We ran PBE on Cs3CuAu2Zr3N6 [C222, No. 21] (remark: doubtful: the cell and its end members may not have kept one structure) and found that its mixing energy relative to CsCuZrN2 and CsAuZrN2 in the P-4m2 structure is -6.657 meV atom⁻¹.